Computed values

hexagonal GaN, Cu at the Ga position (Cu_Ga), charge q = 0, 2S = 2, n_def = 1×10²⁰ cm⁻³ / HSE06 (partly with r2SCAN force constants) + T-matrix and Boltzmann transport (remark: the same calculation in r2SCAN missed its lab check; leaves out scattering by the defect's spin or reorientation; rough, as its electronic state depends on the k-points) / mean inverse phonon lifetime at 1 THz from the defect mass difference alone 0.00034 ns⁻¹ / mean inverse phonon lifetime at 1.5 THz from the defect mass difference alone 0.0018 ns⁻¹ / mean inverse phonon lifetime at 2 THz from the defect mass difference alone 0.0059 ns⁻¹ / mean inverse phonon lifetime at 3 THz from the defect mass difference alone 0.036 ns⁻¹ / mean inverse phonon lifetime at 4 THz from the defect mass difference alone 0.18 ns⁻¹ / mean inverse phonon lifetime at 6 THz from the defect mass difference alone 1.2 ns⁻¹
β-Ga2O3 in C2/m, Ti–F defect pair (Ti_Ga–F_O), charge +1, spin 1/2, on the O site with 3 Ga at a mean 1.91 Å and the Ga site with 6 O at a mean 2.00 Å, about C1 symmetry, nucleus: Ga with 4 O at 1.83 to 1.88 Å, 3.45 Å from the atom with the most spin / PBEsol on HSE06 geometries (remark: rough, as it's sensitive to the k-mesh; the isotropic part lacks core polarization) / Fermi contact term for ⁶⁹Ga 20.8 MHz / anisotropic part (A∥ − a_iso)/2 of the ⁶⁹Ga hyperfine interaction 0.50 MHz
bare, unpassivated (110) GaAs, C atom (bonded to H and 2 C; C-C 1.38 to 1.43 Å) of intact adsorbed Pt(MeCp)Me3, at a coverage of 0.74/nm² / PBEsol ΔSCF on r2SCAN+rVV10 geometries (remark: not checked against measurements; partly dissociated, with a bond stretched by over 18%) / core-level C 1s binding-energy shift (relative to C bonded to H, 2 C and Pt in gaseous Pt(MeCp)Me3, 1.41, 1.43 and 2.33 Å from its heavy neighbours) -1.32 eV
silicon dangling bond with two Si neighbors and one O neighbor, near the interface between Si(001) and HfO2, 0.6 Å into the Si from interface 2, the lower (001) face of Si against HfO2, total charge 0, reaction: Si-H + H2O → Si-OH + H2 / r2SCAN + harmonic transition-state theory (remark: one path at one site in one model; only H's modes are counted; no tunnelling; not checked against measurements) / H/D KIE for the forward step at 125 °C 3.4 / H/D KIE for the forward step at 400 °C 2.3 / ratio of reverse rate constants for H and D, kr(H)/kr(D), at 125 °C 1.6 / ratio of reverse rate constants for H and D, kr(H)/kr(D), at 400 °C 1.8
AlN(10-10), with one NH2 on each top Al and one H on each top N, after adsorbing 8.6 HCl per nm², removal of one surface atom as AlCl3(g), 0.93 nm² cell / r2SCAN+rVV10 (remark: not checked against measurements; a rebuilt layer, which a real surface needn't reach; an upper bound) / ΔE_rem (minimum over sites found, any ligands supplied by the surface) 3.92 eV
clean (0001) surface of cobalt, surface Co atom (bonded to H and 9 Co, and to C of the adsorbate; 0.1 Å above the adsorbate-free surface's top heavy atom) beside intact adsorbed AlEt3, at a coverage of 1.19/nm² / PBEsol ΔSCF on r2SCAN+rVV10 geometries (remark: its lab check passed, but had no case like this; partly dissociated, with a bond stretched by over 18%; at best metastable, as a reacted form is lower; about the mean of a spin-split line) / Co 2p3/2 relative binding energy (substrate line set to zero) -0.16 eV
α-Al2O3 in R-3c, Hf–F defect pair (Hf_Al–F_O), charge -1, spin 1/2, about C1 symmetry, nucleus: F with 1 Al at 1.76 Å and 1 Hf at 2.11 Å, part of the defect, 2.11 Å from the atom with the most spin / HSE06 hybrid DFT (remark: in a test radical the isotropic part was over 25% off the all-electron value) / smallest-magnitude principal value of the ¹⁹F hyperfine tensor -1.70 MHz / principal value of A(¹⁹F) with the second-largest magnitude 20.5 MHz / principal fluorine-19 hyperfine coupling of greatest magnitude 203 MHz / core-electron contribution A1c to the ¹⁹F Fermi contact term -40.8 MHz
monoclinic ZrO2, As at the Zr position (As_Zr), net spin moment: 1 μB for charge 0, 0 μB for charge -1 / HSE06 hybrid DFT (remark: one charge is never the lowest (negative U)) / generalised configuration coordinate offset ΔQ between the 0 and -1 charge states 2.45 amu^½ Å / maximum ionic displacement between the 0 and -1 charge states 0.33 Å
HfZrO4 in Pc, N on O's site next to Y on Zr's site, polar orthorhombic phase, Hf and Zr in alternate (001) planes, charge +2, on the O site with 2 Hf at 2.04 to 2.13 Å and 1 Zr at 2.17 Å, atom: N with 2 O at 1.47 to 1.48 Å and 2 Hf at 2.11 to 2.27 Å, part of the defect / r2SCAN meta-GGA / ground-state partial charge on nitrogen from Bader analysis -0.27 e
the gas-phase abstraction RhCl(CO)2 + GeH3 → Rh(CO)2 + GeH3Cl / CCSD(T)//ωB97X-D3(BJ) (remark: the same calculation in ωB97M-V missed its lab check on transition metals' reaction enthalpies) / ΔrH(298 K) -30.3 kJ/mol
Bi3SbTe6 in R-3m, Ta interstitial (Ta_i), ordered phase of the alloy / r2SCAN+rVV10 with HSE06 band edges (remark: a charge may not be stable; a lower state may be missing; this method missed its lab check on levels) / ZPL for capture of a valence-band hole (initial charge state +2) 0.41 eV / relaxation energy E_rel (hole capture, initial charge +2) 0.13 eV / emission linewidth at 300 K for hole capture by the +2 charge state 0.19 eV
Al(N(CH3)2)(Cp)_ads → Al(Cp)_ads + N(CH3)2_ads on RuAl(110) (Al/Ru termination, Cp = cyclopentadienyl) / RPBE//rev-vdW-DF2 (remark: an adsorbate's ring lies on the surface, and has nearly left its metal; the saddle has no imaginary mode on a rigid slab; a much lower path may exist) / reaction barrier measured from the adsorbed reactant 1.03 eV
Pt in Fm-3m, solute Co on the (111) surface, stepped (332) slab, no reconstruction, step type: B (close-packed, triangular microfacet), terrace width: 12.8 Å, coverage: 1 Co per 8.3 Å of step, adatom site: terrace hcp / GGA-PBEsol / atomic magnetic moment of cobalt 2.2 Bohr magnetons
hydrolytic cleavage of the aluminum–nitrogen bond of the AlN model compound Al(OH)2(H2O)-NHAl(OH)2(H2O) facilitated by aqueous NH3, 3 extra explicit H2O, [etchant] = 1 M, hydrolysis pathway / LC-ωPBE-D3(BJ)/SMD//B3LYP-D4 (remark: this method missed its lab check; includes the metal's uptake of water; the metal may hold too few waters; forms with a further bridge, which can be much lower, were left out) / Gibbs free energy of activation for Al–N bond cleavage at 25 °C relative to the separated reactants 28.3 kJ/mol / G_rel of the product complex (25 °C, reference: infinitely separated reactants) -69.2 kJ/mol
B4 ZnO, Mg–Ag defect pair (Mg_Zn–Ag_Zn), charge +1, spin 1, about C1 symmetry, nucleus: Ag with 4 O at 2.08 to 2.13 Å, part of the defect and with the most spin / PBEsol on HSE06 geometries (remark: transition-metal guests' couplings missed their lab check; the orbital term is left out, and may be large) / ¹⁰⁷Ag isotropic hyperfine parameter A_iso 28.5 MHz / b(¹⁰⁷Ag) (A∥ = a + 2b) -3.90 MHz
clean (111) surface of copper, surface Cu atom (bonded to 9 Cu, and to N of the adsorbate; 0.2 Å above the adsorbate-free surface's top heavy atom) beside intact adsorbed (3-dimethylaminopropyl)dimethylindium, at a coverage of 1.14/nm² / r2SCAN+rVV10 (remark: partly dissociated, with a bond stretched by over 18%; at best metastable, as a reacted form is lower) / minimum Cu–Cu bond length 2.54 Å / longest Cu–Cu bond length 2.67 Å / Cu(surface)-N(adsorbate) bond distance 2.20 Å
gas-phase reaction between SnCl2 and SiHCl yielding the insertion product Sn(SiHCl2)Cl / ωB97X-D3(BJ) / reacting Sn-Cl bond length in reactant 1 2.35 Å / Mayer bond order of the first reactant's reacting tin–chlorine bond 1.01 / first reactant's Hirshfeld charge on tin 0.49 e
alpha-quartz SiO2, H–vacancy defect pair (H_i–v_Si), total magnetization (μB): 1 for q = -2, 0 for q = -3, metastable minimum for q = -2 / HSE06 hybrid DFT (remark: one charge is never the lowest (negative U); an unsure charge correction; such values missed their lab check) / PL FWHM (0 K, electron capture, initial charge -2) 0.68 eV / emission linewidth at 0 K for hole capture by the -3 charge state 0.57 eV
a Ge dangling bond (backed by three Si) with added F near the interface of SiO2 on relaxed Si0.75Ge0.25(001), 0.6 Å into the Si0.75Ge0.25 from interface 2 / HSE06 hybrid DFT (remark: one site in one model) / net spin magnetic moment in charge state 0 0.00 Bohr magnetons / F–Ge bond length, the shortest bond of the F atom, in charge state 0 1.755 Å / q_IAO(F), charge state 0 -0.54 e
a Si vacancy with added 3 H near the interface of Si3N4 on Si(001), 3.8 Å into the Si from interface 1 / r2SCAN meta-GGA (remark: one site in one model; the defect moves or rebonds away from this site; includes a wider rearrangement of the stack; the carrier is trapped on other atoms nearby; not checked against measurements) / binding energy of 3 H relative to free atoms (positive = bound), in charge state 0 before and after 8.96 eV / Eb relative to 3 isolated H atoms (Eb > 0 if bound), EF at the valence band maximum of Si 9.06 eV
Ge(001)-2x1:H, neutral Al atom on Ge's site, 1.28 nm² surface cell / rev-vdW-DF2//r2SCAN+rVV10 (remark: r2SCAN+rVV10 missed its lab check) / layer-9-to-top-layer segregation energy, negative values favour segregation 0.03 eV / segregation energy from the ninth to the second atomic layer, negative if favourable 0.09 eV / energy change on moving the atom from the ninth to the third layer, between dimer rows -0.17 eV / E_seg, 9th → 3rd layer, under a dimer row (negative if favorable) 0.30 eV / segregation energy from layer 9 to layer 4 (between dimer rows), negative if favorable -0.04 eV / segregation energy from layer 9 to layer 4 (beneath a dimer row), negative if favorable 0.18 eV
reaction Mo(N(CH3)2)4* → Mo(CH3NCH2)(N(CH3)2)3* + H* on Si-terminated tetragonal MoSi2(112) precovered with 4.8 CH3 per nm², surface cell area 1.65 nm² / harmonic transition-state theory on r2SCAN+rVV10//rev-vdW-DF2 (remark: the same calculation in rev-vdW-DF2 missed its lab check on clean surfaces' barriers; the barrier may be too high, as the path starts above the reactants' lowest state; may be too fast, as any rise to the separated fragments isn't counted) / log10(kf/s⁻¹) at 200 °C -8.6 / log10(kf/s⁻¹) at 300 °C -5.2 / log10(kf/s⁻¹) at 400 °C -2.7 / log10(sr) at 300 °C, with sr the reactive sticking coefficient without blocking by the layer -17.1
protolytic elimination of CH4 from In(CH3)2(NH2) + NH3 to form In(CH3)(NH2)2 in the gas phase / PW6B95-D3(BJ)//ωB97X-D3(BJ) / ΔrH(298 K) -32.4 kJ/mol
In2O3:Pb (Ia-3, [Pb] = 4.8×10²⁰ cm⁻³, 1.56% of In sites), ordered neutral dopants, site CN = 6 (O neighbors), undoped-host lattice (r2SCAN), site sym. 2, w/o SOC / r2SCAN meta-GGA (remark: the same calculation in HSE06 missed its lab check; another form is close in energy, and other methods may prefer it) / calculated change in the gap between the host-like VBM and CBM on doping -0.127 eV
interstitial O atom in the vicinity of the a-HfO2/a-InGa3Zn2O8 interface, 0.1 Å into the amorphous HfO2 from interface 2, bonded to 1 In + 2 O at charge +2, bonded to 2 Ga + 1 In + 1 Zn at charge -2, Fermi level at the VBM of amorphous InGa3Zn2O8, against O2 molecules / HSE06 hybrid DFT (remark: one site in one model; its depth differs with its charge; not checked against measurements) / formation energy of the defect with charge q = +2 -1.01 eV
surface-bound Co(CH3N(CH2)CH2CH2N(CH3)CH3)Cl2 on CoSi2 (110), Co/Si-terminated / rev-vdW-DF2 (remark: this method missed its lab check; some starts fell apart, so it may be short-lived) / ΔEf (vs. Co(s), CH4(g), NH3(g), HCl(g), H2(g)) 2.47 eV
interstitial O in amorphous InGaZnO4 (cooled at 3 K/ps), at a site where it rests at charge 0 as a peroxide ion, with O bonded to Ga at 2.01 Å, In at 2.19 Å, In at 2.30 Å, and O bonded to Zn at 1.96 Å, In at 2.42 Å / HSE06 (relaxed in HSE06) (remark: a learned potential made the glass; not checked against measurements, and a related check on crystals missed; one site in one model) / E_CBM - E(0/-1) 0.72 eV / E_CBM - E(-1/-2) 1.13 eV / E(0/-2) - E_VBM 1.77 eV / acceptor ionization energy (0/-1) 1.98 eV / E(-1/-2) - E_VBM 1.57 eV
reaction N2O* → N2* + O* on Ru(0001) precovered with 1.3 DMBD per nm², 1.59 nm² cell, dmbd: 2,3-dimethylbutadiene / harmonic transition-state theory on RPBE//rev-vdW-DF2 / log10(kf/s⁻¹) at 200 °C 11.9 / log10(kf/s⁻¹) at 300 °C 12.2 / log10(kf/s⁻¹) at 400 °C 12.4 / log10 of the reverse rate coefficient in s⁻¹ per surface site at 300 °C, for unit coverages of the reacting species -15.1 / log10(sr) at 300 °C, with sr the reactive sticking coefficient without blocking by the layer -2.6
fluorinated monoclinic HfO2(-111), with 18.3 F per nm², then modified (O replaced by 2 F: 2.3 per nm²), recoil ejection of HfF2 from the surface, kick along the outward normal to the group HfF2 as a whole, which has 5 Hf-F bonds to the surface and whose Hf lies 1.52 Å below the highest atom, 1.31 nm² cell at 0 K, one trajectory after a recoil of 10.04 eV, the departing fragment being the kicked atoms with any ligands that hung on them, less any that have broken away / r2SCAN molecular dynamics (remark: may be off, as the trajectory didn't conserve energy well) / height gained by the departing fragment at t = 20.04 fs 0.58 Å / height gained by the departing fragment at t = 38.04 fs 1.05 Å / height gained by the departing fragment at t = 59.04 fs 1.50 Å / height gained by the departing fragment at t = 89.04 fs 2.00 Å / height gained by the departing fragment at t = 130.93 fs 2.53 Å / height gained by the departing fragment at t = 177.77 fs 3.01 Å
4H-SiC(0001):H (1 H per top Si), etch step (*C)3Si(OH) + H2O(g) → (*C)2Si(OH)2 + *CH (H2O breaking the Si-C back bond), 0.98 nm² surface cell / transition-state theory on r2SCAN+rVV10 (remark: this method missed its lab check on barriers; on the hexagonally stacked one of this polytype's two terraces) / log₁₀ of the barrier-crossing rate (s⁻¹ per free site) from the gas phase at 25 °C and 1 Torr -43.5 / log₁₀ of the barrier-crossing rate (s⁻¹ per free site) from the gas phase at 250 °C and 1 Torr -24.2 / log₁₀ of the barrier-crossing rate (s⁻¹ per free site) from the gas phase at 600 °C and 1 Torr -13.9 / log10 of the forward rate constant (s⁻¹) at 25 °C, starting from the adsorbed reactant -40.2 / log10 of the forward rate constant (s⁻¹) at 250 °C, starting from the adsorbed reactant -18.6 / log10 of the forward rate constant (s⁻¹) at 600 °C, starting from the adsorbed reactant -7.1
the gas-phase dissociation SbH2(OSiMe3) → SbH2 + OSiMe3 / B2GP-PLYP-D3(BJ)//ωB97X-D3(BJ) (remark: not checked against measurements) / 0 K bond dissociation energy 3.50 eV
reaction Ru(Me-amd)2(CO)2* + H* → Ru(Me-amd)(CO)2* + HMe-amd* on Ru/Si-terminated CsCl-type RuSi(110), HMe-amd: N,N'-dimethylacetamidine, Me-amd: N,N'-dimethylacetamidinate / RPBE//rev-vdW-DF2 (remark: the saddle is only one stage's, and another may be higher; the barrier may be far too high, as the path may not begin at the reactant's lowest pose; DFT didn't follow the whole path; the top lies below the separated reactants or products) / ETS − EIS, with the reactants adsorbed separately as the initial state -0.10 eV